According to rev-vdW-DF2, the Si_W-V_Se defect pair in a free-standing 2H-WSe₂ monolayer (remark: a lower bound, as the guest's own compounds aren't counted; not checked against measurements) has an E_form of the neutral defect, W-rich, Si reference: diamond-structure bulk of 4.11 eV and an E_form of the neutral defect, Se-rich, Si reference: diamond-structure bulk of 3.37 eV.